Computed values

a substrate-free Hf₀.₅Zr₀.₅O₂ film with a thickness of 8 cation layers, cut parallel to the (011) plane of the polar Pca21 crystal (polar axis c, Hf and Zr in alternate planes, at +1.5% biaxial strain, bare, faces named by its polarization as cut) was studied in r²SCAN+rVV10 (remark: not checked against measurements; the film left that phase as it relaxed, and what it became depends on the search), where its average bond length d_avg in cation layer 7 counted from the face on the positive side of the polarization equals 2.138 Å and its average bond length d_avg in cation layer 8 counted from the face on the positive side of the polarization equals 2.115 Å.